Task: estimate the r2SCAN+rVV10 result for a Cl atom (bonded to Al; one of 3 alike) of intact adsorbed AlCl3 on α-cristobalite-type SiO2(101) with a surface fluorine concentration of 4.9 × 10¹⁸ atoms m⁻² (adsorption density 0.61 nm⁻²).
Answer: bond length Cl-Al 2.09 Å and height above the adsorbate-free surface's top heavy atom 1.4 Å

Task: estimate the r2SCAN+rVV10 result for a Cl atom (in AlClHO; bonded to Al; accepting an H bond from O) of the adsorbed product of the step O-AlCl2* + H2O → O-AlCl(OH)* + HCl (earlier: AlCl3 monomer binds at O-H and loses Cl as HCl) on hydroxylated α-Al2O3(0001), with 15.3 bridging OH per nm² (coverage 0.73 per nm²) (remark: the product may have lower forms).
Answer: bond length Cl-Al 2.33 Å, hydrogen-bond length from H to its acceptor (accepted from O) 2.17 Å and height above the adsorbate-free surface's top heavy atom 2.6 Å

Task: estimate the r2SCAN+rVV10 result for a Cl atom (bonded to Al, and to Hf of the surface) of intact adsorbed AlCl3 on amorphous HfO2 with 6.7 OH per nm² (coverage 0.84 per nm²) (remark: one small patch, and a learned potential made the glass; a bond of the surface opens).
Answer: bond length Cl-Al 2.18 Å, bond length Cl-Hf (to the surface) 3.03 Å and height above the adsorbate-free surface's top heavy atom -0.9 Å